Formula & Symmetry & System & Method & E_vac − E_CBM [eV] \\
\hline
LiVSe2 & No. 160 & (11-20) slab, 10.1-Å-thick slab & PBEsol & 4.32 \\
LaZrSbO6 & P312 & (11-20) surface, 10.8 Å film & r2SCAN+D3(BJ)-ATM & 3.60 \\